First-principles data

We ran LAK on r²SCAN geometries on an O atom (bonded to 1 In and 2 Ga; 3.89 Å from the defect) at interstitial H (charge -1; as a hydroxyl; nearest metals Zn at 2.3 Å, Ga at 2.3 Å, Ga at 2.5 Å, Ga at 2.6 Å and Zn at 2.9 Å) in amorphous-phase InGaZnO4 (remark: such values missed their lab check; a learned potential made the glass; it may ionize in a larger cell; metals trap two of the electrons, and in HSE06 such forms are almost never as stable as charge +1) and found that its C_Q(¹⁷O) is 4.36 MHz.